MgAl2Te4 [I-4], (110) surface
functional: r²SCAN+rVV10
specific surface energy: 0.57 J m⁻²

cubic Co4MgLa [#216], (100) slab
functional: r2SCAN
specific surface energy: 1.16 J m⁻²

YNiTl [Pmma], (001) surface, no spin
functional: r2SCAN
specific surface energy: 0.95 J m⁻²

trigonal Bi18Zr27BaN18 [#156], (0001) slab
functional: r2SCAN
specific surface energy: 0.17 J m⁻²

monoclinic ordered Ba0.5Ca0.5Sn [#11], (001) slab
functional: r2SCAN
specific surface energy: 0.35 J m⁻²

orthorhombic ordered In0.5Al0.5N [#33], (010) slab
functional: r²SCAN+rVV10
specific surface energy: 2.16 J m⁻²

tetragonal Cu3AgI4 [#121], (110) slab
functional: r2SCAN
specific surface energy: 0.12 J m⁻²

rhombohedral ZnGeB2O6 [#148], (0001) slab
functional: r2SCAN
specific surface energy: 0.99 J m⁻²